When CuMn2B3O12 in C2 is calculated with DFT-PBE, the net magnetic moment is 0.0 μB per atom.
When Ca7N in C2/m is calculated with r2SCAN+rVV10, the largest atomic moment is 0.03 μB, the magnetisation is 0.02 T and the size of the spin polarisation at Fermi level is 9 %.